amorphous ZrSiO4 network, one triplet O2 molecule by transition-state theory on r2SCAN on r2SCAN+rVV10 geometries (remark: not checked against measurements; a learned potential made the glass; the search can miss sites where the gas takes an electron or reacts; uncertain by an order of magnitude or more; a real film may be far more permeable; in some cells a lower path may be missing) → decadic logarithm of the gas permeability coefficient in mol/(m s Pa), low-concentration limit, 25 °C, median of 5 model cells -55.6, decadic logarithm of the gas permeability coefficient in mol/(m s Pa), low-concentration limit, 200 °C, median of 5 model cells -40.8, decadic logarithm of the gas permeability coefficient in mol/(m s Pa), low-concentration limit, 400 °C, median of 5 model cells -33.2, decadic logarithm of the gas permeability coefficient in mol/(m s Pa), low-concentration limit, 900 °C, median of 5 model cells -25.5
amorphous GeS2, one N2 molecule by transition-state theory on r2SCAN+rVV10 (remark: not checked against measurements; a learned potential made the glass; uncertain by an order of magnitude or more; a real film may be far more permeable; in some cells the top is approximate, as no saddle converged, or one of the path's saddles is unconfirmed, so the barrier may be too low, or the energy may include a settling of the glass) → decadic logarithm of the gas permeability coefficient in mol/(m s Pa), low-concentration limit, 25 °C, median of 5 model cells -23.6, decadic logarithm of the gas permeability coefficient in mol/(m s Pa), low-concentration limit, 200 °C, median of 5 model cells -20.3, decadic logarithm of the gas permeability coefficient in mol/(m s Pa), low-concentration limit, 400 °C, median of 5 model cells -18.5
a-SiO_x with x = 1.5 (simulation cell: Si44O66), one triplet O2 molecule, at one cell's bottleneck, in a ring of 7 Si and 5 O atoms, centred 1.99 Å from the nearest atom of the undisturbed glass, closest contact O to O 2.43 Å by transition-state theory on r2SCAN+rVV10 (remark: not checked against measurements; the glass is a bond-switching model; the search can miss sites where the gas takes an electron or reacts; uncertain by an order of magnitude or more; a real film may be far more permeable) → log10 permeability coefficient (mol m⁻¹ s⁻¹ Pa⁻¹) for that cell at 25 °C, dilute gas -32.1, log10 permeability coefficient (mol m⁻¹ s⁻¹ Pa⁻¹) for that cell at 200 °C, dilute gas -26.0, log10 permeability coefficient (mol m⁻¹ s⁻¹ Pa⁻¹) for that cell at 400 °C, dilute gas -22.8, log10 permeability coefficient (mol m⁻¹ s⁻¹ Pa⁻¹) for that cell at 900 °C, dilute gas -19.4
amorphous Hf2Si2O5N2 network, one H2O molecule, at the limiting aperture of a single model cell, centered 1.18 Å from the closest atom of the undeformed glass, with a nearest contact of 1.79 Å from diffusant H to network O by transition-state theory on r2SCAN+rVV10 (remark: not checked against measurements; a learned potential made the glass; bonds of the glass change; for the intact gas, which may also react with the glass; the gas reacts beyond the saddle; uncertain by an order of magnitude or more; a real film may be far more permeable) → log10 permeability coefficient (mol m⁻¹ s⁻¹ Pa⁻¹) for that cell at 200 °C, dilute gas -39.9, log10 permeability coefficient (mol m⁻¹ s⁻¹ Pa⁻¹) for that cell at 400 °C, dilute gas -32.9, log10 permeability coefficient (mol m⁻¹ s⁻¹ Pa⁻¹) for that cell at 900 °C, dilute gas -25.8
amorphous MgAl2O4, one Kr atom by transition-state theory on rev-vdW-DF2 on r2SCAN+rVV10 geometries (remark: not checked against measurements; a learned potential made the glass; uncertain by an order of magnitude or more; a real film may be far more permeable; in some cells a lower path may be missing, or the top is approximate, as no saddle converged) → decadic logarithm of the gas permeability coefficient in mol/(m s Pa), low-concentration limit, 25 °C, median of 5 model cells -112.6, decadic logarithm of the gas permeability coefficient in mol/(m s Pa), low-concentration limit, 200 °C, median of 5 model cells -76.4, decadic logarithm of the gas permeability coefficient in mol/(m s Pa), low-concentration limit, 400 °C, median of 5 model cells -58.0
amorphous CaMgSi2O6 network, one N2 molecule by transition-state theory on r2SCAN+rVV10 (remark: not checked against measurements; a learned potential made the glass; uncertain by an order of magnitude or more; a real film may be far more permeable; in some cells a lower path may be missing) → decadic logarithm of the gas permeability coefficient in mol/(m s Pa), low-concentration limit, 25 °C, median of 5 model cells -48.8, decadic logarithm of the gas permeability coefficient in mol/(m s Pa), low-concentration limit, 200 °C, median of 5 model cells -36.4, decadic logarithm of the gas permeability coefficient in mol/(m s Pa), low-concentration limit, 400 °C, median of 5 model cells -30.1, decadic logarithm of the gas permeability coefficient in mol/(m s Pa), low-concentration limit, 900 °C, median of 5 model cells -23.6
amorphous GeSe, one He atom, at one cell's bottleneck, in a ring of 11 Ge and 8 Se atoms, centred 2.29 Å from the nearest atom of the undisturbed glass, closest contact He to Ge 2.53 Å by transition-state theory on r2SCAN+rVV10 (remark: not checked against measurements; a learned potential made the glass; uncertain by an order of magnitude or more; a real film may be far more permeable) → log10 permeability coefficient (mol m⁻¹ s⁻¹ Pa⁻¹) for that cell at 25 °C, dilute gas -26.3, log10 permeability coefficient (mol m⁻¹ s⁻¹ Pa⁻¹) for that cell at 200 °C, dilute gas -21.5, log10 permeability coefficient (mol m⁻¹ s⁻¹ Pa⁻¹) for that cell at 400 °C, dilute gas -19.1
amorphous TiSi2O6 network, one NH3 molecule, at one cell's bottleneck, in a ring of 3 Ti, 6 Si and 9 O atoms, centred 2.25 Å from the nearest atom of the undisturbed glass, closest contact H to O 1.79 Å by transition-state theory on r2SCAN+rVV10 (remark: not checked against measurements; a learned potential made the glass; bonds of the glass change; counted from a lower form of the glass; a lower path may be missing; uncertain by an order of magnitude or more; a real film may be far more permeable) → log10 permeability coefficient (mol m⁻¹ s⁻¹ Pa⁻¹) for that cell at 200 °C, dilute gas -19.8, log10 permeability coefficient (mol m⁻¹ s⁻¹ Pa⁻¹) for that cell at 400 °C, dilute gas -18.4, log10 permeability coefficient (mol m⁻¹ s⁻¹ Pa⁻¹) for that cell at 900 °C, dilute gas -16.9
amorphous SiO2 of ordinary density, built by bond switching, one Cl2 molecule, at one cell's bottleneck, in a ring of 7 Si and 7 O atoms, centred 1.94 Å from the nearest atom of the undisturbed glass, closest contact Cl to O 2.66 Å by transition-state theory on r2SCAN+rVV10 (remark: not checked against measurements; the glass is a bond-switching model; uncertain by an order of magnitude or more; a real film may be far more permeable) → log10 permeability coefficient (mol m⁻¹ s⁻¹ Pa⁻¹) for that cell at 200 °C, dilute gas -35.5, log10 permeability coefficient (mol m⁻¹ s⁻¹ Pa⁻¹) for that cell at 400 °C, dilute gas -29.8, log10 permeability coefficient (mol m⁻¹ s⁻¹ Pa⁻¹) for that cell at 900 °C, dilute gas -23.9